DFT results

[GGA-PBEsol] Ga₄AlP₄Sb (Imm2) (remark: doubtful): static dielectric constant = 13.5
[r²SCAN] Zn₃TeS₂ (I2₁2₁2₁): static dielectric constant = 16.7